| formula | case | functional | remark | result |
|---|---|---|---|---|
| the aqueous cleavage of the Ge-N bond of Ge(OH)3-NHGeH3 (a cluster model of germanium oxynitride) by HF | 3 further explicit waters, etchant at 1 mol/L, associative path | ωB97M-V/C-PCM//B3LYP-D4 | this method missed its lab check; the change with temperature is unreliable | log10 of the Eyring rate per bond in s⁻¹ (80 °C, 1 mol/L of etchant) 6.5 |
| amorphous indium gallium zinc oxide with an atomic ratio of In:Ga:Zn = 2:3:1 | In atom (bonded to 4 O at 2.05 to 2.14 Å), melt-quench model no. 1, without defects | r²SCAN with semicore states | such values missed their lab check, which had only other elements; a learned potential made the glass; the sign means little, as η is near 1 | quadrupole coupling C_Q of ¹¹⁵In -224 MHz |
| shorted PbTiO3 FeCAP (P4mm phase, (001) orientation) with SrO-terminated SrRuO3(001) on both sides | 17-cation-layer film, TiO2 termination, biaxial epitaxial strain of -1%, SrRuO3 (cubic perovskite) strained to the film lattice, abrupt monodomain model, polarization pointing from the first layer to the last | r²SCAN+rVV10 | not checked against measurements | mean cation Bader charge in cation plane 13 2.31 e; mean cation Bader charge in cation plane 14 1.44 e; mean cation Bader charge in cation plane 15 2.31 e; mean cation Bader charge in cation plane 16 1.43 e; mean cation Bader charge in cation plane 17 2.28 e |
| InN | interstitial hydrogen, defects of charge +1 at 1×10²⁰ cm⁻³, no scattering by free electrons or holes, mean over crystal directions | r²SCAN + T-matrix and Boltzmann transport | this method missed its lab check on dopants that give free carriers; the defect's scattering is probably a little low; rough, as an atom is too loosely held to be harmonic | lattice thermal conductivity at 200 K 90.4 W/(m K); lattice thermal conductivity at 400 K 49.7 W/(m K); lattice thermal conductivity at 600 K 34.3 W/(m K) |
| the gas-phase reaction LaCl2Br → LaCl2 + Br | - | ωB97M-V//PBE0-D3(BJ) | not checked against measurements | bond dissociation enthalpy at 298 K 454.3 kJ/mol; Gibbs energy of reaction at 298 K and 1 bar 418 kJ/mol; Gibbs energy of reaction at 500 K and 1 bar 392 kJ/mol; Gibbs energy of reaction at 700 K and 1 bar 365 kJ/mol |
| Co at the Σ5 (210)[001] symmetric tilt grain boundary of Cu (fcc) | occupying Cu lattice sites, 3.5 solutes per nm² | LDA | the solute's site lies off the boundary plane | magnetic moment of the Co solute 1.32 μB |
| Si | substitutional germanium atom paired with a substitutional selenium atom, charge 0, atom: Se with 3 Si at 2.49 to 2.53 Å and 1 Ge at 2.68 Å, part of the defect | r²SCAN ΔSCF | such values missed their lab check, which had only other elements; one k-point can split like atoms by about 0.3 eV; less sure, as charge may have moved towards the hole | core-level Se 3d binding-energy shift (relative to Se on Si's site at charge 0) -0.09 eV; final-state (screening) part of the Se 3d shift (relative to Se on Si's site at charge 0) -0.01 eV |
| a free-standing (001) film of 6 cation layers cut from polar orthorhombic (Pca21) Hf0.5Zr0.5O2 | polar axis c, Hf and Zr in alternate planes, with 1 × (O replaced by NH) on each face per 26 Å² cell, faces named by its polarization as cut | r²SCAN+rVV10 | not checked against measurements; the film left that phase as it relaxed, and what it became depends on the search | effective coordination number in cation layer 1 (counted from the polarization's positive face) 5.0; effective coordination number in cation layer 2 (counted from the polarization's positive face) 6.4; effective coordination number in cation layer 3 (counted from the polarization's positive face) 6.6; effective coordination number in cation layer 4 (counted from the polarization's positive face) 6.6; effective coordination number in cation layer 5 (counted from the polarization's positive face) 6.4; effective coordination number in cation layer 6 (counted from the polarization's positive face) 5.0 |